## C<sub>7</sub>H<sub>3</sub>IN<sub>4</sub> (P2<sub>1</sub>), under 4.5 GPa pressure
optB86b-vdW results
remark: doubtful
electron band mass: 2.92 m₀

## Al<sub>8</sub>Sb<sub>7</sub>As (Fmm2)
MS0 results
remark: doubtful
electron band mass: 0.32 m₀

## Cs<sub>4</sub>RhO<sub>4</sub> (C2/m)
r²SCAN results
remark: doubtful
electron band mass: 3.05 m₀

## Rb<sub>5</sub>LiSbAs (R3m), keeping the K<sub>5</sub>LiSbAs lattice
LAK results
electron band mass: 0.20 m₀

## Mg<sub>2</sub>SiS<sub>4</sub> (P-3m1)
r²SCAN results
electron band mass: 0.34 m₀

## fluorotribromomethane (Pnma)
HSE06+D3(BJ) results
remark: doubtful
electron band mass: 1.38 m₀

## Rb<sub>2</sub>ZnH<sub>4</sub> (I4/mmm)
HSE06 results
electron band mass: 0.35 m₀

## PbCuSeF (P4/nmm)
r2SCAN+D3(BJ) results
remark: doubtful
electron band mass: 0.29 m₀

## anticotunnite lithia
HSE06 results
electron band mass: 0.77 m₀

## Ba<sub>4</sub>Hf<sub>3</sub>O<sub>10</sub> (I4/mmm), uniaxially strained by -3% along [001]
PBEsol results
electron band mass: 0.48 m₀

## CuAg<sub>3</sub>Hg<sub>2</sub>Si<sub>2</sub>S<sub>8</sub> (P1), under 0.5 GPa pressure
r²SCAN results
electron band mass: 0.20 m₀

## SrPbLa2CoTe2O12 (R3), on the lattice of BaSrLa2CoTe2O12
r²SCAN results
electron band mass: 4.30 m₀

## krypton (Im-3m), under 2 GPa pressure
r²SCAN results
electron band mass: 0.42 m₀
lab value: Kr (solid, Fm-3m) at ambient pressure: electron mass 0.5 m_e (from Wannier series of methyl iodide impurity, impurity absorption spectra)

## NaSbSeTe (R3m)
PBEsol results
electron band mass: 0.14 m₀

## NaHCl<sub>2</sub> (Pnnm), [010] axis strained by +4.5%, remaining dimensions unchanged
r²SCAN results
electron band mass: 0.43 m₀

## C<sub>12</sub>H<sub>12</sub>Cl<sub>4</sub>N<sub>2</sub>Pd (P-1)
rVV10 results
electron band mass: 1.02 m₀

## Ga<sub>6</sub>P<sub>2</sub>AsSb<sub>3</sub> (P3m1)
HSE06 results
remark: doubtful: the gap is so narrow that the bands may be inverted
electron band mass: 0.06 m₀

## C<sub>14</sub>H<sub>14</sub>Cl<sub>2</sub>N<sub>2</sub>OZn (P-1), under 1 GPa pressure
r²SCAN results
remark: doubtful
electron band mass: 6.13 m₀

## C10H8I2N2Pt (C2/c), at 0.5 GPa
r2SCAN+D3(BJ)-ATM results
remark: doubtful
electron band mass: 2.70 m₀

## AlGaO<sub>3</sub> (C2/c), +1.6% biaxial strain parallel to (001)
SOGGA results
electron band mass: 0.31 m₀

## Al4As3Sb (I-42m)
vdW-DF3-opt2 results
electron band mass: 0.15 m₀

## Sc<sub>4</sub>Se<sub>3</sub>Te<sub>3</sub> (R-3m), +0.75% biaxial strain parallel to (0001)
rev-vdW-DF2 results
remark: doubtful: the gap is so narrow that the bands may be inverted
electron band mass: 0.56 m₀

## SiSe2 (P-3m1)
LDA results
remark: doubtful: the gap is so narrow that the bands may be inverted
electron band mass: 0.28 m₀

## titanium trisulphide (P2<sub>1</sub>/m), under +3% shear between [010] and [001]
rev-vdW-DF2 results
remark: doubtful: the gap is so narrow that the bands may be inverted
electron band mass: 0.84 m₀

## gamma-tellurium(IV) oxide
SG4 results
electron band mass: 0.59 m₀

## Na<sub>2</sub>SrSe<sub>2</sub> (P-3m1), +1% biaxial strain parallel to (11-20)
GLLB-SC results
electron band mass: 0.28 m₀

## HfSn<sub>3</sub>SSe<sub>7</sub> (P3m1)
LDA results
electron band mass: 0.47 m₀

## Ag2CdGeS3Se (Cm)
r²SCAN results
electron band mass: 0.14 m₀

## C<sub>2</sub>H<sub>7</sub>NS (Cc), under 1.5 GPa pressure
HSE06+D3 results
electron band mass: 1.32 m₀

## Ag<sub>2</sub>ZnSiS<sub>4</sub> (Pc), uniaxially strained by +1.5% along [001]
PBEsol results
electron band mass: 0.19 m₀

## MgLaScO<sub>4</sub> (Aem2), keeping the MgLaLuO<sub>4</sub> lattice
SCAN results
electron band mass: 1.10 m₀

## InAlS2Se (Cmc21), +1.5% biaxial strain in the (010) plane
rev-vdW-DF2 results
electron band mass: 0.19 m₀